Simulation summary

We ran r2SCAN+rVV10 on the etch step *AlF3 + HCl(g) → *AlF3-Cl + H (on 1 O) (HCl splitting its H-Cl bond) on fluorinated α-Al2O3(0001), with 15.3 bridging F per nm² (1.37 nm² supercell) (remark: a surface atom is also pulled from its site; the reacting atom has left the lattice) and found that its length of the new Al-Cl bond in the product is 2.05 Å.
When cyclo[C(C(CH)(CH₃))CHCHC(CH₂)CHCH]* + O* → cyclo[C(C(C)(CH₃))CHCHC(CH₂)CHCH]* + OH* on Ru(101̄1) is calculated with harmonic transition-state theory on RPBE//rev-vdW-DF2, the log10 of the forward rate constant in s⁻¹ (200 °C, per site at unit coverages) is -2.0, the log10 of the forward rate constant in s⁻¹ (300 °C, per site at unit coverages) is 0.7, the log10 of the forward rate constant in s⁻¹ (400 °C, per site at unit coverages) is 2.6 and the log10 of the backward rate constant in s⁻¹ (300 °C, per site at unit coverages) is 3.8.
When CH₃C(O)OOH + Ge(OH)(GeH₃)₃ → CH₃COOH + Ge(OH)(GeH₃)₂(OGeH₃) (in water) (1 molar in pure water, molecules treated as undissociated, explicit solvent omitted) is calculated with ωB97M-V/C-PCM//B3LYP-D4 (remark: checked against only a few measurements), the Gibbs energy of reaction at 25 °C is -359.8 kJ/mol.
We ran ωB97M-V without VV10//ωB97X-D3(BJ) on gaseous GaH2(OiPr) (name: dihydrido(isopropoxo)gallium) and found that its dipole moment is 1.09 D.
We ran ωB97M-V//r2SCAN+rVV10 on the etch step F2(g) → F (on its neighbour Si and a further Si) + F (on the site's own Si), with the surface's Si-Si parted (the first reaction of F2 near the Si-Si back bond of (*Si)3SiH) on mono-H-terminated Si(111), one H per top-layer Si (1.15 nm² supercell) (remark: not checked against measurements) and found that its reaction energy (from the separated reactants to the product) is -5.27 eV.
When the P6₃mc phase of GaN with 1.39% of its gallium atoms replaced by tin (6.1×10²⁰ cm⁻³) (without spin-orbit coupling, periodic arrangement of neutral dopant atoms, undoped bulk r2SCAN cell dimensions) is calculated with LAK on r2SCAN geometries (remark: the same calculation in HSE06 missed its lab check), the rise of the absorption edge (undoped host with as many electrons in rigid bands) is 1.049 eV, the optical effective mass (undoped host with as many electrons in rigid bands) is 0.373 m_e and the unscreened plasma energy (undoped host with as many electrons in rigid bands) is 1.50 eV.
When gaseous BCl3(SMe2) is calculated with PBE0-D3(BJ), the dipole moment is 6.15 D, the HOMO energy is -8.06 eV, the calculated HOMO-LUMO gap is 7.52 eV, the zero-point energy is 225.2 kJ/mol, the standard entropy at 298 K is 410 J/(mol K) and the harmonic wavenumber of the strongest infrared band is 783 cm-1.
We ran rev-vdW-DF2 with HSE06 band edges on Ru on Ta's site in B-Ta2O5 (C2/c) (with the pure elements as reservoirs) (remark: not checked against measurements) and found that its formation energy with Fermi level in mid gap is 7.63 eV and its most stable charge with Fermi level in mid gap is 0.00 e.
When the reaction Ru(EtCp)(dmpd) → Ru(EtCp)* + dmpd* (Ru(EtCp)(dmpd) = (2,4-dimethylpentadienyl)(ethylcyclopentadienyl)ruthenium) on clean TiN (100) facet (surface cell area 1.16 nm²) is calculated with rev-vdW-DF2//r2SCAN+rVV10 (remark: not checked against measurements), the reaction energy (from the separated reactants to the adsorbed products, with the surface annealed) is -0.77 eV.
When the gas-phase reaction Ru(CO)3(tBu-dad) → Ru(CO)2(tBu-dad) + CO (tBu-dad: 1,4-di-tert-butyl-1,4-diazabutadiene) is calculated with a collision-limit estimate on ωB97M-V//PBE0-D3(BJ) (remark: not checked against measurements; the functionals disagree widely; a ground state's spin is unsure), the log10 of an upper bound on the high-pressure rate constant in s⁻¹ (200 °C) is 5.5, the log10 of an upper bound on the high-pressure rate constant in s⁻¹ (300 °C) is 7.7 and the log10 of an upper bound on the high-pressure rate constant in s⁻¹ (400 °C) is 9.3.
When interstitial Si in YSi (Cmcm) is calculated with RPBE + dilute-defect thermodynamics (remark: not checked against measurements), the effective formation energy at low temperature (stoichiometric crystal) is 2.97 eV.
We ran r2SCAN on N on O's site with added H near the interface of amorphous Al2O3 on amorphous InGaZnO4 (2.5 Å into the amorphous InGaZnO4 from interface 1) (remark: one site in one model; a metastable level in HSE06; the glass itself may hold the carrier; the passivant doesn't stay bonded at the defect; includes a wider rearrangement of the stack; its depth differs with its charge; the same calculation in HSE06 missed its lab check) and found that its transition level above valence band of amorphous InGaZnO4 (+4/+3) is 1.14 eV.
We ran transition-state theory on optB88-vdW//r2SCAN+rVV10 on NH3 adsorbed on Mo (110), bare (10 Pa gas pressure, 1.12 nm² cell) (remark: not checked against measurements) and found that its log10 of the equilibrium fractional coverage by the intact molecule, ignoring reactions (250 °C) is -0.9.
We ran r2SCAN on Hf₀.₅Zr₀.₅O₂, polar orthorhombic phase (Pca21) ((001) film, -3% biaxial strain, one Hf₁₆Zr₁₆O₆₄ SQS) (remark: not checked against measurements) and found that its mean static permittivity (at fixed strain) is 21.3, its static permittivity normal to the film (at fixed strain) is 23.2, its mean optical permittivity is 4.90, its static permittivity along the long axis a (at fixed strain) is 18.6, its static permittivity along b (at fixed strain) is 22.1 and its static permittivity along the polar axis c (at fixed strain) is 23.2.
When BH₂N(C(CH₃)(NCH₃))(CH₃)* → Me-amd* + BH₂* on the Ir(111) surface (Me-amd: N,N'-dimethylacetamidinate) is calculated with harmonic transition-state theory on r2SCAN+rVV10//rev-vdW-DF2 (remark: the same calculation in rev-vdW-DF2 missed its lab check on barriers; a bond is so stretched that an adsorbate may be little more than its pieces; only an estimate, as no saddle converged; further bonds break past the saddle), the log10 of the forward rate constant in s⁻¹ (200 °C) is 5.5, the log10 of the forward rate constant in s⁻¹ (300 °C) is 7.0 and the log10 of the forward rate constant in s⁻¹ (400 °C) is 8.1.
We ran rev-vdW-DF2 on CH2CHC adsorbed on Ni-terminated δ-Ni2Si(100) (axes b < a < c) (remark: this method missed its lab check) and found that its formation energy (against CH4(g) and H2(g)) is 3.31 eV.
We ran ωB97M-V/SMD//B3LYP-D4 on Si–O bond cleavage by aqueous H₂PO₄⁻ in the low-k organosilicate cluster model Si(CH₃)₃-OSiH₃ (reactants plus 3 explicit H2O, etchant conc. 1 M, direct non-adduct route) (remark: this method missed its lab check) and found that its Gibbs energy barrier at 25 °C (largest rise from the reactants or any minimum reached first) is 115.0 kJ/mol, its log10 of the Eyring rate per bond in s⁻¹ (25 °C, 1 mol/L of etchant) is -7.4 and its log10 of the second-order Eyring rate constant per bond in L mol⁻¹ s⁻¹ (25 °C, dilute limit) is -7.4.
We ran r2SCAN+rVV10 + harmonic transition-state theory on rescaled r2SCAN geometries and vibrations on Clᵢ diffusion in TaN (No. 189) (at rest Cl takes a site of N and pushes that atom out, in the fastest direction, nearly isotropic, under 1 bar each of HCl and H2, as if the solution stayed dilute and no compound formed) (remark: not checked against measurements; the small cell strains the interstitial, raising its energy; the small cell strains the saddle, raising its energy; one saddle of the network is mostly a move of host atoms, with an assumed prefactor; a lower path may have been missed) and found that its log10 of the permeability in atoms/(m s) (100 °C) is -141.0, its log10 of the permeability in atoms/(m s) (400 °C) is -70.4 and its log10 of the permeability in atoms/(m s) (800 °C) is -37.5.
We ran transition-state theory on HSE06-D3(BJ)//r2SCAN+rVV10 on the reaction C4H9S* + H2 → BuSH + H* at a full inhibitor layer of butanethiol (bound by BuSH + OH* → C4H9S* + H2O; 3.0 per nm²) on hydroxylated monoclinic ZrO₂(1̄11) with 4.5 bridging OH nm⁻² (10 Pa gas pressure, 1.33 nm² cell) (remark: r2SCAN+rVV10 missed its lab check on layers' densities and losses; a higher saddle may lie on the way; the loss may only thin the layer; the reference surface relaxed to a lower form; the surface rearranged as it relaxed) and found that its log10 of the net rate per site in s⁻¹, ignoring competing reactions (150 °C) is -15.9, its log10 of the net rate per site in s⁻¹, ignoring competing reactions (250 °C) is -11.3, its log10 of the net rate per site in s⁻¹, ignoring competing reactions (350 °C) is -8.2 and its log10 of the net rate per site in s⁻¹, ignoring competing reactions (450 °C) is -6.0.
We ran r2SCAN+rVV10 on a (111)-cut slab of r-phase (R3) HfO₂ with 5 cationic layers and vacuum on both sides (indexed on a 5.1 × 5.1 × 5.1 Å cell, with 1 × (OH⁻ added on the positive face and H⁺ added on the negative face) per 44 Å² cell, faces named by its polarization as cut) (remark: not checked against measurements; the film left that phase as it relaxed, and what it became depends on the search) and found that its mean bond length of O bound to 2 cations (at the polarization's negative face) is 2.00 Å, its mean Bader charge of O bound to 2 cations (at the polarization's negative face) is -1.28 e, its mean bond length of O bound to 3 cations (at the polarization's negative face) is 2.13 Å, its mean Bader charge of O bound to 3 cations (at the polarization's negative face) is -1.33 e, its mean bond length of O bound to 4 cations (at the polarization's negative face) is 2.16 Å and its mean Bader charge of O bound to 4 cations (at the polarization's negative face) is -1.33 e.
When an In atom (bonded to 6 O at 2.10 to 2.28 Å) in amorphous In-Ga-Zn oxide (In:Ga:Zn = 3:1:1) (defect-free, quenched sample 3) is calculated with HSE06 on r2SCAN geometries (remark: such values missed their lab check, which had only other elements; a learned potential made the glass), the quadrupole coupling C_Q of ¹¹⁵In is -222 MHz.
When an O atom (bonded to 3 In at 2.11 to 2.16 Å) in non-crystalline In–Ga–Zn oxide with [In]:[Ga]:[Zn] = 5:1:3 (no defects, quench #1) is calculated with HSE06 on r2SCAN geometries (remark: such values missed their lab check; a learned potential made the glass), the quadrupole coupling C_Q of ¹⁷O is 2.45 MHz.
When a Ta atom (bonded to 6 N at 2.13 to 2.35 Å; 1.9 Å into the electrode from the electrode's outer plane) in a stack of TaN(001)/a-SiO₂/TaN(001) stack with 4.0 extra O atoms per nm² is calculated with LAK ΔSCF on r2SCAN geometries (remark: atoms' shifts narrowly missed their lab check; one small model of the interface), the difference of the Ta 4f binding energy from that of gaseous TaF5 (the solid's counted from the Fermi level, and the gas's from the vacuum level) is -12.02 eV and the core-level Ta 4f binding-energy shift (relative to the mean line inside the electrode) is -0.29 eV.
When a surface Ga atom (bonded to 3 O, and to O of the adsorbate; 1.3 Å below the adsorbate-free surface's top heavy atom) beside reacted hexafluoroacetylacetone (enol) (split into C5HF6O2 (on Ga) and H (on O)) on amorphous InGaZnO4 with 6.9 OH per nm² (coverage 0.86 per nm²) is calculated with HSE06 ΔSCF on r2SCAN+rVV10 geometries (remark: its lab check passed, but had no case like this; one small patch, and a learned potential made the glass; the surface is metastable, as it has a lower form; other products may be lower), the core-level Ga 2p3/2 binding-energy shift (relative to the substrate's own line) is 0.95 eV.
When (0001)-oriented wurtzite AlN between short-circuited (110)-oriented RhAl electrodes (8 cation layers thick, CsCl-type RhAl strained to match the film, abrupt interfaces, single domain) is calculated with r2SCAN+rVV10 (remark: not checked against measurements), the mean out-of-plane polar cation-anion offset in the bulk is 0.59 Å.
We ran LC-ωPBE-D3(BJ)/SMD//B3LYP-D4 on Hf–O bond cleavage by HF in the hafnium silicate cluster model HfF₃-OSi(OH)₃ in aqueous solution (+3 explicit H₂O, c(etchant) = 1 mol/L, metal first coordinates the entering group, alternative to the most favorable path found) (remark: this method missed its lab check; the metal has fewer neighbors than in many solids, so may react far more easily than its film; the metal may hold too few waters; ωB97M-V's barriers on metals are below measured ones; forms with a further bridge, which can be much lower, were left out) and found that its Gibbs energy barrier at 25 °C (largest rise from the reactants or any minimum reached first) is 47.3 kJ/mol.
We ran r2SCAN+rVV10 on (1-ethyl-1,4-cyclohexadiene)(ethylbenzene)ruthenium adsorbed on a full inhibitor layer of bis(dimethylamino)dimethylsilane (bound by SiMe2(NMe2)2 + H* → SiC4H12N* + C2H7N; 2.1 per nm²) on amorphous SiO2 with 4.1 OH per nm² (1.45 nm² cell) (remark: not checked against measurements; one patch of a glass that a learned potential made; the slab has a lower form) and found that its molecular adsorption energy (negative if bound) is -0.86 eV.
We ran rev-vdW-DF2 on an adlayer of Me-amd on Rh(111) (1.01 nm² cell, Me-amd: N,N'-dimethylacetamidinate) and found that its work function (1.0 per nm²) is 4.06 eV, its mean Bader charge per adsorbate (1.0 per nm²) is -0.23 e, its work function (2.0 per nm²) is 3.36 eV, its mean Bader charge per adsorbate (2.0 per nm²) is -0.32 e, its work function (3.0 per nm²) is 2.85 eV and its mean Bader charge per adsorbate (3.0 per nm²) is -0.36 e.
When V_N at the (112̄0) prismatic stacking fault (PSF) in GaN (No. 186) (displacement vector 1/2[11̄01], charge state +1) is calculated with HSE06 on r2SCAN geometries (remark: not checked against measurements), the segregation energy (on the site nearest the fault plane, negative if bound) is -0.473 eV.
When the reaction Rh(OAc)₂(g) + e⁻ → Rh(OAc)⁻(g) + OAc(g) is calculated with PBE0-D3(BJ)//ωB97X-D3(BJ) (remark: not checked against measurements; a ground state's spin is unsure), the thermochemical threshold energy at 0 K is 2.94 eV.
We ran HSE06-D3(BJ)//r2SCAN+rVV10 on the reaction O-H* + MoO2Cl2 → O-MoO2Cl* + HCl at a full inhibitor layer of 3-hexyne (bound by hexyne + H* → C6H11*; 2.7 per nm²) on amorphous TiO₂ with 4.1 OH per 100 Å² of surface (surface cell area 1.46 nm²) (remark: not checked against measurements; an unconfirmed saddle; one patch of a glass that a learned potential made) and found that its transition-state energy (relative to the separated reactants) is -0.73 eV, its activation barrier (from the adsorbed state) is 0.07 eV and its shift of the transition-state energy by the inhibitor (inhibited less uninhibited surface, each at its best site) is 0.33 eV.
We ran r2SCAN-D4//ωB97X-D3(BJ) on the gas-phase dissociative electron attachment e⁻ + MnBr(CO)5 → Mn(CO)5 + Br⁻ (remark: not checked against measurements) and found that its thermochemical threshold energy at 0 K is -0.67 eV.